Simulation summary

Crystal  Case  Functional  Remark  Result
amorphous Al2O3 with 7.2 OH/nm²  MoO2Cl2 adsorbed on a full inhibitor layer of pinacolborane (bound by HBpin + H* → BC6H12O2* + H2; 2.7 per nm²), surface cell area 1.11 nm², p = 10 Pa  transition-state theory on r2SCAN+rVV10  not checked against measurements; one patch of a glass that a learned potential made; the slab has a lower form; with estimated vibrations  log10 of the equilibrium fractional coverage by the intact molecule at 400 °C, ignoring reactions -8.8
pristine (100) surface of TiN  bis(ethylcyclopentadienyl)ruthenium adsorbed on a full inhibitor layer of iodoethane (bound by EtI → C2H5* + I*; 1.7 per nm²), less one molecule per cell,, surface cell area 1.78 nm², p = 10 Pa  transition-state theory on rev-vdW-DF2//r2SCAN+rVV10  not checked against measurements; with estimated vibrations  log10 of the equilibrium fractional coverage by the intact molecule at 250 °C, ignoring reactions -2.3
Cu(111) (clean surface)  bis(1-dimethylamino-2-propoxo)copper adsorbed, surface cell area 1.48 nm², p = 10 Pa  transition-state theory on r2SCAN+rVV10  a lower, reacted state exists  log10 of the equilibrium fractional coverage by the intact molecule at 250 °C, ignoring reactions 0.0
Ru(0001), with a quarter layer of O in hcp hollows (2×2)  MoCl5 adsorbed, 1.01 nm² cell, gas at 10 Pa  transition-state theory on rev-vdW-DF2//r2SCAN+rVV10  not checked against measurements  log10 of the equilibrium fractional coverage by the intact molecule at 250 °C, ignoring reactions 0.0
amorphous WO3 with 4.1 OH per nm² (a model of tungsten's native oxide)  bis(ethylcyclopentadienyl)ruthenium adsorbed on a full inhibitor layer of 3-hexyne (bound by hexyne + H* → C6H11*; 2.7 per nm²), less one molecule per cell,, 1.46 nm² cell, gas at 10 Pa  transition-state theory on r2SCAN+rVV10  not checked against measurements; one patch of a glass that a learned potential made; with estimated vibrations  log10 of the equilibrium fractional coverage by the intact molecule at 250 °C, ignoring reactions -6.1
amorphous HfO2 with 6.7 OH per nm²  tris(cyclopentadienyl)lanthanum adsorbed on a full inhibitor layer of (dimethylamino)trimethylsilane (bound by SiMe3(NMe2) + H* → SiC3H9* + C2H7N; 2.5 per nm²), 1.19 nm² cell, gas at 10 Pa  transition-state theory on HSE06-D3(BJ)//r2SCAN+rVV10  not checked against measurements; one patch of a glass that a learned potential made; with estimated vibrations  log10 of the equilibrium fractional coverage by the intact molecule at 250 °C, ignoring reactions -2.6
amorphous SiO2 with 4.1 OH/nm²  MoO2Cl2 adsorbed on a full inhibitor layer of (dimethylamino)dimethyl(octyl)silane (bound by SiMe2(nOct)(NMe2) + H* → SiC10H23* + C2H7N; 2.8 per nm²), less one molecule per cell,, surface cell area 1.45 nm², p = 10 Pa  transition-state theory on r2SCAN+rVV10  not checked against measurements; one patch of a glass that a learned potential made; the reference layer relaxed to a lower form; the slab has a lower form; with estimated vibrations  log10 of the equilibrium fractional coverage by the intact molecule at 400 °C, ignoring reactions -9.5
W(110) (clean surface)  MoCl5 adsorbed on a full inhibitor layer of octylphosphonic acid (bound by OctPO3H2 → PC8H18O3* + ½ H2; 5.4 per nm²), less one molecule per cell,, surface cell area 1.48 nm², p = 10 Pa  transition-state theory on r2SCAN+rVV10  not checked against measurements; the adsorbed precursor is ionized, so this holds only at about one per cell; the reference layer relaxed to a lower form; with estimated vibrations  log10 of the equilibrium fractional coverage by the intact molecule at 400 °C, ignoring reactions -1.8
dimerized Si(100)-(2×1) slab bearing one OH per dimer along one side of the row and one H per dimer along the other  RuO4 adsorbed, surface cell area 1.18 nm², p = 10 Pa  transition-state theory on HSE06-D3(BJ)//r2SCAN+rVV10  not checked against measurements; a lower, reacted state exists; an electron probably moves on adsorption  log10 of the equilibrium fractional coverage by the intact molecule at 250 °C, ignoring reactions -4.0
amorphous TiO2 with 4.1 OH per nm²  bis(acetylacetonato)dicarbonylruthenium adsorbed, 1.46 nm² cell, gas at 10 Pa  transition-state theory on r2SCAN+rVV10  not checked against measurements; a lower, reacted state exists; one patch of a glass that a learned potential made  log10 of the equilibrium fractional coverage by the intact molecule at 250 °C, ignoring reactions -4.7